PET-OMat-S (machine-learned potential) gives Mg4As2S (space group P-6m2) (P-6m2 order with 50% unlike pairs) a relative energy vs. the P-6m2 ordering with 100% heteroatomic pairs of 111.8 meV per atom.